Ni9PdSb2 [P4/mmm] by r2SCAN => ΔEf -0.04 eV atom⁻¹
MnNiCuZn [F-43m] by r2SCAN => ΔEf -0.15 eV atom⁻¹
RhAsP [P21/c] by r2SCAN => ΔEf -0.61 eV atom⁻¹
ZnMnSiO5 [P-1] by r²SCAN+U => ΔEf -2.24 eV atom⁻¹
SrCa2LaRu [P4/mmm] by r2SCAN => ΔEf -0.05 eV atom⁻¹
CsTl2MnI8 [P2/m] by r²SCAN+U+rVV10 => ΔEf -0.70 eV atom⁻¹
Mo2FeNi [P4/mmm] by r2SCAN => ΔEf 0.14 eV atom⁻¹
Li4CeSc3S8 [R-3m] by r2SCAN => ΔEf -2.00 eV atom⁻¹
Gd3Os [Pnma] by r2SCAN => ΔEf -0.17 eV atom⁻¹
C20H10Cl2N2 [C2/c] by r²SCAN+rVV10 => ΔEf 0.02 eV atom⁻¹
RhIr [P4/mmm] by r2SCAN => ΔEf -0.01 eV atom⁻¹
ScRh4Si2 [Pnma] by r2SCAN => ΔEf -1.03 eV atom⁻¹